Calculated properties

[AM05] FeSc3Si3 (C2/m), substitutional nickel on the iron site, sublattice concentration 1/6 (remark: doubtful: it includes the strain energy of another functional's geometry): substitution energy = -0.40 eV
[DFT (PBEsol)] Cr3Si (Pm-3n), substitutional sodium on the chromium site, sublattice concentration 1/24: substitution energy = 4.77 eV
[r2SCAN meta-GGA] Ni4Ti3 (R-3), substitutional iron on the nickel site (8-fold site), sublattice concentration 1/16: substitution energy = 0.59 eV
[PBEsol+SOC] YSi3 (I4/mmm), substitutional lutetium on the yttrium site (17-fold site), sublattice concentration 1/8: substitution energy = 0.29 eV
[HSE06 hybrid DFT] RhCr (P4/mmm), substitutional cobalt on the rhodium site, sublattice concentration 1/16: substitution energy = 1.03 eV
[r2SCAN+rVV10] Ge6SSeTe4 (P3m1), P substituting for S, 1 in 4: substitution energy = 0.99 eV
[DFT (PBEsol)] kotulskite (PdTe) (P6_3/mmc), substitutional zirconium on the palladium site, sublattice concentration 1/16: substitution energy = -0.60 eV
[HSE06 hybrid DFT] In2AuSc3 (P4/mmm), substitutional gallium on the indium site, sublattice concentration 1/8 (remark: doubtful: it includes the strain energy of another functional's geometry): substitution energy = -0.23 eV